Calculated properties

crystal & space group & system & method & result \\
\hline
LiFe₂Rh₂IrO₈ & P4₃2₁2, #96 & - & r²SCAN+U & shear modulus 59 GPa; Young's modulus 159 GPa \\
Mg₆Sn₂NH(111) surface & Fm-3m, #225 & - & r²SCAN & ionization potential 3.70 eV \\
Ga3SiAs3 & R3 & temperature: 300, bands: hse06, carriers: electrons, doping: 18 & AMSET (r²SCAN's bands fitted to HSE06's, without spin-orbit coupling) & mobility of electrons at 300 K by AMSET 1687 cm²/(V s); mobility of electrons at 300 K by AMSET along the second-best axis 1556 cm²/(V s); share of polar phonons in the pure crystal's scattering of electrons at 300 K 74 %; rate at which polar phonons scatter electrons in the pure crystal at 300 K 4.9 per ps; mobility with 10¹⁸ electrons per cm³ at 300 K by AMSET 1069 cm²/(V s); conductivity with 10¹⁸ electrons per cm³ at 300 K by AMSET 171 S/cm \\
Rb2UMoSb2O12 & Pmc21 & temperature: 300 & Boltzmann equation in PET-OMat, on a structure that the potential relaxed and DFT didn't & mean lattice thermal conductivity at 300 K by the Boltzmann equation in a learned potential 1.17 W/(m K); lattice thermal conductivity in its best direction at 300 K by the Boltzmann equation in a learned potential 1.41 W/(m K); lattice thermal conductivity in its worst direction at 300 K by the Boltzmann equation in a learned potential 1.03 W/(m K); ratio of the best direction's lattice thermal conductivity to the worst's at 300 K by the Boltzmann equation in a learned potential 1.37; mean lattice thermal conductivity with one isotope of each element at 300 K by the Boltzmann equation in a learned potential 1.17 W/(m K); mean width of the phonons, as a share of their frequency, at 300 K by the Boltzmann equation in a learned potential 3.30 % \\
Ba₂ScHfO₆ & Fm-3m, #225 & - & r²SCAN & net moment 0.10 μB per atom \\
Mg17HgSi9 & R3 & - & r²SCAN & bulk modulus 58 GPa \\
MgAs₂Te₂Se₂ & R-3m, #166 & - & vdW-DF-cx & net moment 0.00 μB per atom \\
HgZn₂Se₃ & Cmc2₁, #36 & - & HSE06 & calculated least direct gap 1.45 eV; calculated band gap with spin-orbit coupling 1.33 eV \\